MACE-MPA-0 (machine-learned potential) predicts that B(i)[0] in Sc3Ir3BGe2 in P31m, trigonal (relative to the pure elements, supercell of 27 atoms) has a defect formation enthalpy ΔH_f of 0.92 eV.

HISS+SOC gives Tl2Cu2HfSe4 in C2/m, monoclinic a calculated bandgap energy of 1.15 eV.

DFT-PBEsol predicts that MgPd2Ag in P4/mmm (remark: doubtful: the average over energy may be far from the value at the Fermi level itself, and can even change the other way) has a mean density of states in a window of roughly ±0.4 eV centred on E_F of 0.385 states/eV per atom.

DFT (LDA) predicts that Sb(Hf) in dihafnium sulfide in P63/mmc, hexagonal (1 in every 16 substituted) has a mean density of states in a window of roughly ±0.4 eV centred on E_F of 0.518 states/eV per atom.